Calculated properties

Calculations on Cd3SiO5 (P4/nmm, No. 129) with DFT-r2SCAN yield a mean on site force constant (Cd) of 132 N/m, a mean on site force constant (Si) of 712 N/m and a mean on site force constant (O) of 239 N/m.
Calculations on holes in ZrS2 (R-3m) with r²SCAN with spin–orbit coupling (remark: The undoped crystal's own electrons and holes change the coefficient by 10 μV/K or more up to 10¹⁸ per cm³ at 900 K, and the second set's often at heavier doping and lower temperature too. Those values hang on the gap, and on giving electrons and holes the same relaxation time. r2SCAN usually makes a gap too narrow. HSE06 gives these bands a gap of 1.58 eV) yield a Seebeck coefficient at 900 K (doping 1e+18 per cm³) of 545 μV/K, a Seebeck coefficient at 900 K (doping 1e+19 per cm³) of 524 μV/K, a Seebeck coefficient at 900 K (doping 1e+20 per cm³) of 329 μV/K and a Seebeck coefficient at 900 K (doping 1e+21 per cm³) of 148 μV/K.